- tetragonal V₂Pd₅Pt (I4/mmm): PBEsol (remark: not the ground state) E_form -0.29 eV per atom
- hexagonal Co₉NiIr₂ (P6̄2m): MACE-MPA-0 (machine-learned potential) compression modulus 227 GPa
- rhombohedral RbNa₂YCl₆ (R3): SOGGA11-X theoretical minimum direct band gap 8.418 eV
- tetragonal Sc₃RhGa₂ (P4/mmm): PBEsol ρ_0 × λ (∥ c) 21.42 10⁻¹⁶ Ω m²
- orthorhombic TiWSi₂O₈ (Imm2): r2SCAN+rVV10 (remark: doubtful: the cell and its end members may not have kept one structure) alloy formation enthalpy from the I41md parent compounds WSiO₄ and TiSiO₄ -23.00 meV/atom
- tetragonal CaIrRuSi₂ (I4̄m2): PET-OMAD-S (machine-learned potential) compression modulus 129 GPa
- orthorhombic Zn₃Ag (Cmmm): N12 V/N 15.1 Å3/atom
- trigonal Ru₂CuAl₃ (P3m1): PBEsol softest optical mode frequency at q = 0 (negative if unstable) 71.39 cm^-1, phonon-limited basal-plane resistivity at 300 K 34.50 uOhm cm, phonon contribution to the c-axis resistivity at 300 K 259.3 uOhm cm, electron-phonon mass enhancement parameter λ 0.510, electronic mean free path at T = 300 K 4.048 nm